DFT results

We ran ωB97X-D3(BJ) on gaseous SiH2(OH2) (name: aquadihydridosilicon) and found that its shortest center-to-ligand Si-H distance is 1.517 angstrom, its longest Si–H distance from the central atom to a ligand is 1.527 angstrom, its distance between Si and O is 2.070 angstrom, its H–Si–H angle is 93 deg, its smallest angle between Si–H and Si–O bonds at the same Si atom is 87 deg and its maximum H-Si-O angle is 88 deg.

When gaseous SiH3(SMe)⁻ (doublet, in loosely held pieces, anion of: (methanethiolato)silane) is calculated with ωB97X-D3(BJ) (remark: the ion is at best metastable), the d_min(Si–H) is 1.510 angstrom and the distance between Si and S is 2.040 angstrom.

When gaseous SiH3(OMe) is calculated with PBE0-D3(BJ), the minimum Si-H distance from the central atom to a ligand is 1.479 angstrom, the max. Si-H bond length (central atom to ligand) is 1.489 angstrom, the Si-O bond length (central atom to ligand) is 1.642 angstrom, the IAO atomic charge at the Si centre is 0.91 e and the QTAIM atomic charge q(Si) at the central atom is 2.86 e.

When gaseous SiH3(hfac)⁻ (doublet, anion of: (hexafluoroacetylacetonato)silane) is calculated with ωB97X-D3(BJ), the shortest center-to-ligand Si-H distance is 1.500 angstrom, the longest Si–H distance from the central atom to a ligand is 1.534 angstrom, the shortest center-to-ligand Si-O distance is 1.737 angstrom, the longest Si–O distance from the central atom to a ligand is 1.907 angstrom, the smallest H–Si–H bond angle is 95 deg and the largest ∠H–Si–H is 118 deg.

We ran PBE0-D3(BJ) on gaseous SiH3(NiPr2) and found that its minimum Si-H distance from the central atom to a ligand is 1.486 angstrom, its max. Si-H bond length (central atom to ligand) is 1.496 angstrom, its Si-N bond length (central atom to ligand) is 1.716 angstrom, its IAO atomic charge at the Si centre is 0.76 e and its QTAIM atomic charge q(Si) at the central atom is 2.83 e.

We ran ωB97X-D3(BJ) on gaseous SiH2(OMe2)⁻ (doublet, in loosely held pieces, anion of: (dimethyl ether)dihydridosilicon) and found that its d_min(Si–H) is 1.547 angstrom and its distance between Si and O is 4.572 angstrom.

We ran ωB97X-D3(BJ) on gaseous SiH3(NCO)⁺ (doublet, cation of: (isocyanato)silane) and found that its shortest center-to-ligand Si-H distance is 1.467 angstrom, its longest Si–H distance from the central atom to a ligand is 1.492 angstrom, its distance between Si and N is 1.799 angstrom, its smallest H–Si–H bond angle is 115 deg, its largest ∠H–Si–H is 119 deg and its smallest angle between Si–H and Si–N bonds at the same Si atom is 93 deg.

When gaseous SiH3(StBu)⁻ (doublet, anion of: (tert-butanethiolato)silane) is calculated with ωB97X-D3(BJ) (remark: the ion is at best metastable), the shortest center-to-ligand Si-H distance is 1.508 angstrom, the longest Si–H distance from the central atom to a ligand is 1.574 angstrom, the distance between Si and S is 2.453 angstrom, the smallest H–Si–H bond angle is 98 deg, the largest ∠H–Si–H is 105 deg and the smallest angle between Si–H and Si–S bonds at the same Si atom is 88 deg.